When Ag(NH3)Br in P21/m is calculated with r2SCAN+D4, the density is 4.17 g/cm³ and the energy above competing phases is 57 meV/atom. When AgBrF₄ in C2/m is calculated with r2SCAN+rVV10, the volume is 15.3 Å³/atom. When Hg₃GeF₆ in P2/m is calculated with rev-vdW-DF2, the density is 7.06 g/cm³ and the energy above competing phases is 29 meV/atom. We ran r2SCAN meta-GGA on Sc₂CS in R3̄m and found that its volume is 15.3 Å³/atom. When MgLu₂Po₄ in P2/m is calculated with r2SCAN+rVV10, the density is 8.73 g/cm³ and the cohesive energy is 4.00 eV/atom. We ran r2SCAN meta-GGA on Sc₄N₃S in R3̄m and found that its phonon-limited resistivity at 300 K is 19.3 μΩ cm. We ran r2SCAN meta-GGA on CuPSe in Cmc2₁ and found that its static dielectric constant is 14.3. When cubic Laves phase Pt₂Na is calculated with DFT (PBE), the formation energy is -0.36 eV/atom. When Ta₂LiS₄ in P3̄m1 is calculated with r2SCAN+rVV10, the formation energy is -1.37 eV/atom. We ran r2SCAN with independent particles and HSE06's gap, where absorption reaches 1 per μm on NbKO₂ in P6₃/mmc (gap: HSE06, wavelength: 589, thickness: 500) (remark: by direct transitions alone, 0.43 eV above the indirect gap) and found that its photon energy at which absorption reaches 1 per μm is 2.27 eV. When Na₆Te₅ in Imm2 is calculated with r2SCAN meta-GGA, the calculated least direct gap is 0.27 eV. When GaMn₃C in Pm3̄m is calculated with r2SCAN meta-GGA, the spin polarisation of the current, negative for the minority spin is 0.0 %, the lowest plasma frequency of any direction is 2.30 eV, the highest plasma frequency of any direction is 2.30 eV, the resistivity times mean free path is 23.5 10⁻¹⁶ Ω m², the resistivity times mean free path, along the best axis is 23.5 10⁻¹⁶ Ω m² and the resistivity times mean free path, along the worst axis is 23.5 10⁻¹⁶ Ω m². We ran r2SCAN meta-GGA on MgZn2O3 in P-3m1 and found that its mean electron effective mass is 0.28 m_e. When NaOH·H₂O in Pna2₁ is calculated with r2SCAN meta-GGA, the net magnetic moment is 0.00 μB/atom. When LiAl2 in I4/mmm is calculated with DFT (PBE), the formation energy is -0.09 eV/atom. When ScHfN2 in P63/mmc is calculated with r2SCAN meta-GGA, the width of the clear window above the lowest plasmon is 0.00 eV, the width of the hyperbolic range of photon energy is 0.00 eV, the chroma C* is 12, the lightness L* is 65, the redness a* is -10 and the yellowness b* is 6. When TcRbO₃ in Pm3̄m is calculated with r2SCAN meta-GGA, the density is 6.31 g/cm³, the energy above competing phases is 101 meV/atom, the cohesive energy is 4.79 eV/atom and the states at Fermi level is 0.51 per eV per atom. When AuCa in Cmcm is calculated with PBEsol with the coupling to phonons, the Sommerfeld coefficient γ is 4.30 mJ/(mol K²). When HfRb₄S₄ in I4̄2m is calculated with r2SCAN with spin-orbit coupling, the share of the conduction edge's spins on one axis in r2SCAN is 50 %, the spin splitting at the conduction edge in r2SCAN is 0.000 meV, the spin splitting at the valence edge in r2SCAN is 0.000 meV, the Rashba coefficient of the conduction edge in r2SCAN is 0.05 eV Å and the Rashba coefficient of the valence edge in r2SCAN is 0.02 eV Å. We ran r2SCAN+rVV10 on lithium tetrahydrogallate (LiGaH₄) in Cmcm and found that its density is 2.06 g/cm³, its energy above competing phases is 18 meV/atom and its cohesive energy is 2.48 eV/atom. We ran r2SCAN+rVV10 on KBr3 in I4/mcm and found that its volume is 33.8 Å³/atom. We ran r2SCAN meta-GGA on η-carbide Mn₃Mo₃C and found that its volume is 12.9 Å³/atom. We ran r2SCAN+rVV10 on Cs₂PoSe₃ in Cm and found that its density is 4.72 g/cm³ and its cohesive energy is 2.85 eV/atom. We ran r2SCAN meta-GGA on c-sodium tetrathiophosphate and found that its density is 2.24 g/cm³ and its cohesive energy is 3.35 eV/atom. As measured, it has a density of 2.2 g/cm³ (cubic, approximate value). We ran r2SCAN+rVV10 on cubic antiperovskite SnSr₃O and found that its calculated band gap is 0.00 eV. We ran r2SCAN meta-GGA on PtCa₃Sr in Cmmm and found that its net magnetic moment is 0.00 μB/atom. When SnSb₂ in P3̄m1 is calculated with r2SCAN meta-GGA, the density is 6.91 g/cm³, the energy above competing phases is 73 meV/atom, the cohesive energy is 2.72 eV/atom and the states at Fermi level is 0.51 per eV per atom. We ran r2SCAN meta-GGA on nepheline (AlNaSiO₄) and found that its electronic permittivity is 2.45. When ScTlO₂ in R3̄m is calculated with r2SCAN+rVV10, the net magnetic moment is 0.00 μB/atom. When Pd₃MgLu₂ in P4/mmm (wavelength: 633, thickness: 10) is calculated with DFT (PBEsol), the least plasma energy over polarisations is 5.60 eV, the reflectance at 633 nm is 63 %, the plasmonic quality −ε1/ε2 at 633 nm is 0.84, the lightness L* is 78, the redness a* is 3 and the yellowness b* is 14. When VZrNiN₂ in I4mm is calculated with r2SCAN meta-GGA, the volume is 11.1 Å³/atom. We ran the learned potential PET-MAD, at its own relaxed structure and not DFT's on IrYP in I4₁md and found that its volume in a learned potential, at its own relaxed structure is 18.89 Å³ per atom, its formation energy in a learned potential, at its own relaxed structures is -1.356 eV per atom and its energy above rivals in a learned potential, at its own relaxed structures is -1 meV per atom.